Computed values

Calculations on Ni-for-Al substitution at the Σ5 (310)[001] symmetric tilt grain boundary in RuAl of CsCl type (on an Al site at a distance of 2.6 Å from the grain boundary plane, 1 solute atom per 0.84 nm² of boundary) with DFT (r2SCAN) (remark: not checked against measurements) yield a solute binding energy relative to a substitutional site in bulk RuAl, negative if bound of 0.20 eV.